Computed values

formula  case  theory  remark  quadrupole coupling C_Q of ⁷¹Ga [MHz]  field-gradient asymmetry η
non-crystalline InGaZnO₄  Ga atom (bonded to 4 O; 2.04 Å from the defect) at an O vacancy (charge 0; the missing O was bonded to 2 In, 1 Ga and 1 Zn; nearest metals In at 1.9 Å, Zn at 2.0 Å, Ga at 2.0 Å, In at 2.1 Å and Zn at 3.3 Å)  DFT (r2SCAN)  such values missed their lab check; a learned potential made the glass  16.2  0.38